Task: estimate the MACE-MPA-0 (machine-learned potential) result for FeCo2Pt3 [P4/mmm].
Answer: B_0 225 GPa